Simulation summary

NiAg2 in Immm; DFT (PBE) (remark: doubtful); N(E) within ~0.2 eV of EF: 0.598 states/eV per atom
HgMnTe2 in P-3m1; DFT (PBEsol); N(E) within ~0.2 eV of EF: 0.514 states/eV per atom; Fermi velocity averaged over the Fermi surface: 3.664 10⁵ m/s; largest local spin magnetic moment μ_spin: 2.686 μB
PbGe in F-43m, on the lattice of SnGe; DFT (r2SCAN); N(E) within ~0.2 eV of EF: 0.098 states/eV per atom
antiperovskite Cu3PdN, +3% biaxial strain in (110), no Poisson relaxation; DFT (PBE); N(E) within ~0.2 eV of EF: 0.123 states/eV per atom; energy relative to the unstrained structure: 21.10 meV/atom; ⟨σ∥⟩ (tension positive): 9.052 GPa
CaPbNb2O6 in P4/mmm; DFT-LDA; N(E) within ~0.2 eV of EF: 0.324 states/eV per atom
TiTaSiGe in Pmm2, ε_[010] = -2%, uniaxial; DFT (r2SCAN); N(E) within ~0.2 eV of EF: 0.440 states/eV per atom; energy relative to the unstrained structure: 1.920 meV/atom; axial stress under uniaxial loading (tensile positive): -2.243 GPa
MnFePt6 in P4/mmm, ε_[110] = +0.5%, uniaxial; DFT (PBEsol); N(E) within ~0.2 eV of EF: 0.824 states/eV per atom; spin polarization near the Fermi level: -6.27 %; largest local spin magnetic moment μ_spin: 3.719 μB; energy relative to the unstrained structure: 0.305 meV/atom; axial stress under uniaxial loading (tensile positive): 1.438 GPa
InSn3 in Fm-3m, ε_[111] = +0.8%, uniaxial; DFT-LDA; N(E) within ~0.2 eV of EF: 0.565 states/eV per atom